{"compound": "MgIn2SnAs4", "space_group": "#39", "method": "vdW-DF3-opt2", "remark": "doubtful: it includes the strain energy of another functional's geometry", "formation energy [eV/atom]": -0.2}
{"compound": "CdCu4In", "space_group": "F-43m", "method": "vdW-DF-cx", "remark": "doubtful: it includes the strain energy of another functional's geometry", "formation energy [eV/atom]": 0.0}
{"compound": "Sn3Ge5S8", "space_group": "Cm", "system": "Cm order with 12% unlike pairs", "method": "SOGGA", "remark": "doubtful: it includes the strain energy of another functional's geometry", "formation energy [eV/atom]": -0.3}
{"compound": "ZnCu4In", "space_group": "F-43m", "method": "RPA@r²SCAN", "formation energy [eV/atom]": 0.0}
{"compound": "CsTl2NbTe4", "space_group": "#121", "method": "PET-OMAD-S (machine-learned potential)", "formation energy [eV/atom]": -0.4}
{"compound": "Co4RuSi5", "space_group": "#83", "method": "SevenNet-l3i5 (machine-learned potential)", "remark": "doubtful: it relaxed to a cell whose proportions differ from the given one's by over 8%", "formation energy [eV/atom]": -0.4}
{"compound": "AlPO4", "space_group": "#181", "method": "WC", "remark": "doubtful: it includes the strain energy of another functional's geometry", "formation energy [eV/atom]": -2.6, "measured": "AlPO4 (phase not stated): formation enthalpy = -1733.8 kJ/mol (single crystal, 298 K)"}
{"compound": "BaSeCl", "space_group": "#71", "method": "DFT (PBEsol)", "formation energy [eV/atom]": -2.0}
{"compound": "Fe8Ag", "space_group": "I4/mmm", "system": "spins ferromagnetic", "method": "BEEF-vdW", "remark": "doubtful: it includes the strain energy of another functional's geometry", "formation energy [eV/atom]": 0.1}
{"compound": "Fe7Si", "space_group": "#139", "method": "BEEF-vdW", "formation energy [eV/atom]": -0.2}
{"compound": "PtNi2Cu3", "space_group": "Amm2", "method": "PET-OMat-S (machine-learned potential)", "formation energy [eV/atom]": 0.0}
{"compound": "Cu6Sn", "space_group": "#166", "method": "optB88-vdW", "remark": "doubtful: it includes the strain energy of another functional's geometry", "formation energy [eV/atom]": 0.1}